{"compound": "CdZnSiAs2S", "space_group": "Cmc21", "system": "(010) surface", "method": "r2SCAN", "surface energy σ [J/m²]": 0.40}
{"compound": "titanium monoxide (TiO)", "space_group": "P6̄2m", "system": "temperature: 300", "method": "Boltzmann equation in PET-OMat, on a structure that the potential relaxed and DFT didn't", "remark": "without scattering by electrons or spins; metallic, and in good metals electrons carry most of the heat; the lattice part leaves out scattering by electrons, so may be too high", "κL along b at 300 K (BTE, MLIP) [W/mK]": 41.59, "κph ∥ c (300 K, BTE, ML potential) [W/mK]": 55.35, "experiment": "TiO (cubic NaCl type, Fm-3m): thermal conductivity 11 W/(m K)"}
{"compound": "LiCuFeSnS₄(201)", "space_group": "Pm", "method": "r2SCAN", "surface energy σ [J/m²]": 0.32}
{"compound": "ZnSc5N6", "space_group": "R3m", "method": "r2SCAN", "V/N [Å^3/atom]": 11.5}
{"compound": "RbKBa₂Ti₂Nb₂O₁₂", "space_group": "Pm", "method": "r2SCAN", "net magnetic moment μ [μB/atom]": 0.00}
{"compound": "Mg₂Zr₃N₅", "space_group": "C2/m", "method": "r2SCAN+rVV10", "polarization contrast in reflectance at 1064 nm [points]": 64}
{"compound": "HfRuTe", "space_group": "F4̄3m", "method": "r2SCAN", "bulk modulus K [GPa]": 157}
{"compound": "LiAl₇", "space_group": "P4/mmm", "method": "r2SCAN", "density ρ [g/cc]": 2.54, "E_hull (compound itself excluded from the hull) [meV/atom]": 22, "E_coh [eV atom⁻¹]": 3.37, "electronic density of states at the Fermi level N(EF) [per eV per atom]": 0.35}